Compound	Space group	System	Theory	Mean of the two principal surface stresses (tension positive) [N/m]
Sn4Pd(010) slab	Ccce, no. 68	top layer 2 Sn, then Pd	DFT-r2SCAN	-0.9